Simulation summary

PBEsol predicts that the (100) surface of Pd8Cu2In (C2/m) (6.6 Å film) has a vacuum work function of 4.9 eV. DD-RSH-CAM gives a Cd substitutional on In (Cd$_\text{In}$) in AgZn$_2$InTe$_4$ (I$\bar{4}$2m) (1 out of 4) (remark: doubtful) a total spin moment m$_s$ of the cell of 1 μ_B. HISS predicts that a (101)-oriented surface of Zr$_2$N$_2$O (I4/mmm) (11.3 Å thick layer) has an IP of 5.9 eV. r2SCAN gives a (100)-oriented surface of CaRuGa$_2$ (Pnma) (3.7 Å thick layer) a vacuum work function of 3.9 eV. PBEsol predicts that the (110) surface of LiCdBO3 (P-1) (13.1 Å film) has a surface formation energy of 1.0 J/m^2. r2SCAN gives a Hg substitutional on Ga (Hg$_\text{Ga}$) (site 2 of 2) in Ga$_6$N$_3$P$_2$As (C222) (8.33% Hg doping) a lattice constant a of 5.095 angstrom, a unit cell dimension b of 14.90 angstrom, a length of lattice vector c of 5.049 angstrom, an average distance from the dopant site to its 2 nearest neighbors of 2.263 angstrom and a per-atom volume change ΔV/V$_0$ of 2.438 %. vdW-DF-cx predicts that a sheet of 12H-CdI2 (P-3m1) (2 layers) has an E$_{vac}$ − E$_{CBM}$ of 4.1 eV. HSE06 gives Cu$_2$MnGeTe$_4$ (Fmm2) a maximum local spin moment of 4.464 μ_B. optPBE-vdW predicts that a neutral S vacancy (V$_\text{S}$) (site 2 of 2) in SrAl$_2$S$_4$ (Cccm) (28-atom simulation cell) has a calculated largest spacing between adjacent energy levels near the Fermi level of 1.960 eV and a calculated HOMO-LUMO gap of 1.960 eV. PBEsol predicts that Ni substituting for Rh (next to 8 Rh and 4 V) in VRh6Ga (P4/mmm) (1 in 24) has a ΔE$_{sub}$ of 0.1 eV. r2SCAN predicts that a Sn substitutional on Si (Sn$_\text{Si}$) (3-fold site) in Yb$_3$Si$_5$ (P31m) (1 out of 15) has a ΔE$_{sub}$ of 0.6 eV. PBEsol+DMFT gives Ti2CO (I41/amd) a largest screened d-shell local moment in the paramagnetic phase of 0.064 μ_B, a largest instantaneous d-shell magnetic moment of 1.502 μ_B and a quasiparticle mass renormalisation of 1.184. HSE06 predicts that SrAuZn$_{11}$ (P$\bar{1}$) has an electronic DOS in a window of about ±0.4 eV centered on the Fermi energy of 0.275 states/eV per atom. PBEsol gives a Sn substitutional on Ni (Sn$_\text{Ni}$) in CrB-type NiB (1 out of 12) an electronic DOS in a window of about ±0.4 eV centered on the Fermi energy of 0.431 states/eV per atom. B3LYP gives a Cl substitutional on Sb (Cl$_\text{Sb}$) in zinc-blende AlSb (1 out of 16) a calculated largest spacing between adjacent energy levels near the Fermi level of 1.077 eV and a calculated HOMO-LUMO gap of 1.006 eV. In experiments on undoped AlSb (F-43m), the band gap is 1.65 eV (indirect). HSE06 predicts that a (001)-oriented film of La$_4$GeSb (approximately 9 Å thick, indexed in the unit cell of the ordered structure) has an electronic DOS in a window of about ±0.2 eV centered on the Fermi energy of 0.948 states/eV per atom.